HSE predicts that Ge5STe4 in I4/mmm has a theoretical band-gap energy of 0.28 eV.
GGA-PBE gives yttrium orthotantalate in P-4m2 a theoretical band-gap energy of 2.38 eV. Experiment gives YTaO4 (phase not stated) an optical gap of 5.2 eV (luminescence excitation spectrum).
GGA-PBEsol gives yttrium aluminum nitride (YAl2N3) in Cm (in the unit cell of InAl2N3) a theoretical band-gap energy of 2.40 eV.
PBE0@PBE predicts that GeSi2N4 in Imma ([100] axis strained by +2.4%, remaining dimensions unchanged) has a theoretical band-gap energy of 3.67 eV.
GW (G0W0@PBE) gives ordered CsBr0.5I0.5 in P4/mmm a theoretical band-gap energy of 5.51 eV.
GGA-PBE predicts that α-Ta5Si3 in I4/mcm (-3% biaxial strain in the (110) plane) has a theoretical band-gap energy of 0.00 eV. When unstrained Ta5Si3 (I4/mcm) is measured, the band gap is 0 eV (metallic, no gap).
r²SCAN+D3(BJ) predicts that PbSi3C4 in Pmm2 has a theoretical band-gap energy of 1.13 eV.
GGA-PBEsol predicts that SnGeSi2O8 in Imm2 (biaxial ε∥ = -2%, (001) plane) has a theoretical band-gap energy of 2.77 eV.
GGA-PBEsol gives calcium copper nickel phosphide (CaCuNiP2) in I-4m2 (in the unit cell of CaAgNiP2) a theoretical band-gap energy of 0.00 eV.
GGA-PBE predicts that SnGe2N4 in Imma (biaxial ε∥ = +1.5%, (001) plane) has a theoretical band-gap energy of 0.27 eV.
vdW-DF2 gives Ge2Au2Te5 in P-3m1 (ordered, space group P-3m1, 29% unlike pairs) a theoretical band-gap energy of 0.00 eV.
WC gives Tl2Y2S3O in Pm a theoretical band-gap energy of 1.25 eV.
WC gives hafnium niobium nitride (Hf3Nb5N8) in Fmm2 (biaxial ε∥ = +3%, (001) plane) a theoretical band-gap energy of 0.00 eV.
GGA-PBEsol gives NbWAsP3 in Cm (at 16 GPa) a theoretical band-gap energy of 0.00 eV.
HSE predicts that strontium titanium trioxide in Amm2 has a theoretical band-gap energy of 3.50 eV. In experiments on SrTiO3 (Pm-3m), the band gap is 3.2 eV (bulk).
DFT-LDA predicts that AlB3N4 in P-6m2 has a theoretical band-gap energy of 3.39 eV.